First-principles data

compound	system	theory	remark	result
gaseous Ta(OEt)2⁺	singlet, cation of: diethoxotantalum	r2SCAN-D4//ωB97X-D3(BJ)	a ground state's spin is unsure	E(triplet) − E(singlet) 0.00 eV
gaseous ScMe	name: methylscandium	PBE0-D3(BJ)//ωB97X-D3(BJ)	-	E(triplet) − E(singlet) 0.09 eV
gaseous Mo(O)Et⁺	singlet, rearranged, cation of: ethyloxomolybdenum	B2GP-PLYP-D3(BJ)//ωB97X-D3(BJ)	a ground state's spin is unsure	E(triplet) − E(singlet) 0.03 eV
gaseous PdF3⁻	singlet, anion of: palladium trifluoride	B2GP-PLYP-D3(BJ)//ωB97X-D3(BJ)	-	E(triplet) − E(singlet) 0.30 eV
gaseous MoBr5⁺	singlet, cation of: molybdenum pentabromide	r2SCAN-D4//ωB97X-D3(BJ)	a ground state's spin is unsure	E(triplet) − E(singlet) 0.47 eV
gaseous MoO2(OMe)⁻	singlet, anion of: methoxodioxomolybdenum	B2GP-PLYP-D3(BJ)//ωB97X-D3(BJ)	-	E(triplet) − E(singlet) 0.34 eV
gaseous TeOF⁻	singlet, anion of: fluorooxotellurium	ωB97M-V//ωB97X-D3(BJ)	-	E(triplet) − E(singlet) 0.49 eV
gaseous MoCpCl(CO)2	name: dicarbonylchloro(cyclopentadienyl)molybdenum	PBE0-D3(BJ)//ωB97X-D3(BJ)	a ground state's spin is unsure	E(triplet) − E(singlet) 0.07 eV
gaseous RuCl3(OH)	name: trichloro(hydroxo)ruthenium	B2GP-PLYP-D3(BJ)//ωB97X-D3(BJ)	-	E(triplet) − E(singlet) 0.36 eV; quintet-state electronic energy relative to the singlet state 0.38 eV
gaseous ZrMeF2⁻	singlet, anion of: difluoro(methyl)zirconium	PBE0-D3(BJ)//ωB97X-D3(BJ)	-	E(triplet) − E(singlet) 0.28 eV
gaseous NCl2⁺	singlet, cation of: nitrogen dichloride	PBE0-D3(BJ)//ωB97X-D3(BJ)	-	E(triplet) − E(singlet) 0.36 eV
gaseous IrMeF⁺	singlet, rearranged, cation of: fluoro(methyl)iridium	B2GP-PLYP-D3(BJ)//ωB97X-D3(BJ)	-	E(triplet) − E(singlet) 1.00 eV